{"compound": "Hf2S3Se", "space_group": "Cm", "system": "sheet, 2 layers", "method": "LDA", "remark": "doubtful", "electron affinity χ [eV]": 5.5}
{"compound": "In3AlN4", "space_group": "Pmmm", "method": "PBEsol0", "calculated energy band gap [eV]": 1.9}